DFT results

In the lab, unstrained LaFeO3 (orthorhombic perovskite, Pnma) shows a saturation moment per atom of 0.0088 μB (single crystal, in a saturating field, weak ferromagnetic moment of canted antiferromagnet, bulk). rhombohedral LaFeO3 in R-3c (+1% uniaxial strain along [11-20]) was studied in r2SCAN (remark: doubtful: the cells may differ in a second way, such as a distortion that only some of them made, so their differences needn't come from the stated change), where its magnetization M equals 0.99 μB per atom. Within PET-OMat-S (machine-learned potential), NbRu5Si4 in P4/mmm, tetragonal is found to have a bulk modulus K of 236 GPa. LaH2Br in R-3m, rhombohedral was studied in r2SCAN+D3(BJ), where its calculated minimum direct energy gap equals 3.179 eV. In experiments on BiVO4 (I41/amd), a = 7.303, c = 6.458 Å (dreyerite, zircon type) and the density is 6.25 g/cm³ (dreyerite, X-ray). tetragonal zircon BiVO4 in I41/amd was studied in r2SCAN, where its lattice parameter a equals 7.309 Å, its c-axis lattice parameter equals 6.454 Å, its volumetric mass density equals 6.240 g/cc, its average nearest-neighbor distance equals 1.829 Å, its shortest center-to-vertex distance in the Bi coordination polyhedron equals 2.386 Å and its longest Bi bond length in the first coordination shell equals 2.512 Å. Within SOGGA, Cs2PdH6 in Fm-3m, cubic is found to have a lowest optical-branch frequency at the BZ center (negative for an imaginary mode) of 57.46 cm^-1, a one-third of the trace of the high-frequency dielectric tensor of 2.928, an isotropically averaged refractive index n(λ → ∞) of 1.711 and a Δn (ne − no) of 0.000. Within HSE06, MoAu5 in P2/m, monoclinic is found to have a DOS near EF (about ±0.4 eV) of 0.323 states/eV per atom and a maximum local spin moment of 2.732 Bohr magnetons. BiPbF7 in P-1, triclinic was studied in r2SCAN+rVV10, where its harmonic average of the effective mass of holes over crystal directions equals 2.249 m_e. In2GeS in Pmm2, orthorhombic was studied in PET-OMat-S (machine-learned potential), where its energy relative to the I-42d ordering equals 6.202 meV/atom.